{"formula": "bare monoclinic HfO2(001)", "case": "surface Hf atom (bonded to 5 O, and to C of the adsorbate; 0.8 Å below the adsorbate-free surface's top heavy atom) beside intact adsorbed SiMe4, coverage 0.95 per nm²", "xc": "HSE06 ΔSCF on r²SCAN+rVV10 geometries", "remark": "its lab check passed, but had no case like this; the surface is metastable, as it has a lower form; its calibration, in a metal, may not carry over; less sure for a transition metal in a compound", "Hf 4f7/2 core-level binding energy (CLBE, from the surface's pre-adsorption vacuum level, aligned to one measured peak) [eV]": 22.25}
{"formula": "β-Si3N4(0001) surface with 6.0 NH2 and 6.0 NH groups per nm²", "case": "Hf atom (in a molecule with no bond to the surface; bonded to 2 Cl and 10 C) of intact adsorbed HfCp2Cl2, coverage 0.67 per nm²", "xc": "PBEsol ΔSCF on r²SCAN+rVV10 geometries", "remark": "its lab check passed, but had no case like this; its calibration, in a metal, may not carry over; less sure for a transition metal in a compound", "Hf 4f7/2 core-level binding energy (CLBE, from the surface's pre-adsorption vacuum level, aligned to one measured peak) [eV]": 20.78}